First-principles data

crystal, space group, case, method, result
TlAgS, Pnma, "gap: HSE06, wavelength: 589, thickness: 500", "r2SCAN with independent particles and HSE06's gap, at long wavelengths", zero-frequency IPA refractive index n(0) 3.29; long-wavelength birefringence in the independent-particle approximation 0.153
Li2(BF4)F, P4222, -, GGA-PBE, G 5.5 GPa; Young's modulus (Y) 15 GPa
monoclinic Nd2O4, #12, -, r²SCAN, crystal density 6.70 g/cm3
AcSCl, P4/nmm, -, r²SCAN, volume 30.0 Å³ per atom